DFT results

With GGA-PBEsol, we obtain for ordered Rb0.8K0.2H(11-20) (R-3m) (slab thickness = 6.2 Å) a theoretical band gap of 1.99 eV.
Calculations on neutral antisite S on the Se sublattice (site 5 of 7) in Hf2Ti2SSe7 (P3m1) (pure-element reservoirs, 36-atom supercell) with rVV10 yield a formation enthalpy of -0.65 eV.
Calculations on RhAg2Zn3 (P4/mmm) with PET-OMAD-S (machine-learned potential) yield a V/N of 14.5 Å³ per atom.
With WC, we obtain for Se incorporated on the Br sublattice in KSrBr3 (R-3) (16.7% Se-doped) a total spin magnetic moment of the cell of 1 μ_B and a maximum local spin moment of 0.360 μ_B.
With PET-OMat-S (machine-learned potential), we obtain for rock-salt neptunium monoantimonide a K_0 of 56 GPa.
With r²SCAN, we obtain for Nb2Mo(001) (I4/mmm) (slab thickness = 19.4 Å) a WF of 3.79 eV.
Calculations on Hf2RhAl3 (R-3m) with GGA-PBEsol yield a density of states within about 0.4 eV of the Fermi energy of 0.761 states/eV per atom.
Calculations on KHoS2(11-20) (R-3m) (slab thickness = 6.0 Å) with GGA-PBEsol (remark: not the ground state) yield a theoretical band gap of 0.41 eV.
With r2SCAN+D3(BJ), we obtain for Se incorporated on the S sublattice (site 1 of 8) in TaW2MoS8 (Cm) (substituted fraction x = 1/32) a density of states within about 0.4 eV of the Fermi energy of 0.234 states/eV per atom.
Calculations on Ge2Si(100) (P2/m) (slab thickness 10.3 Å, H-passivated) with HSE yield a theoretical minimum direct energy gap of 1.930 eV and a surface energy γ relative to the bulk crystal and gas-phase H2 of 0.363 J m⁻².
With HSE, we obtain for Mg4In3Ga2(100) (C2/m) (slab thickness = 9.2 Å) (remark: doubtful: it includes the strain energy of another functional's geometry) a surface energy per unit area of 0.60 J m⁻².
With PBEsol+U, we obtain for GdCd2 (P6/mmm) a density of states within about 0.4 eV of the Fermi energy of 0.631 states/eV per atom, a spin polarisation in the vicinity of the Fermi level of 18.11 % and a maximum local spin moment of 7.067 μ_B.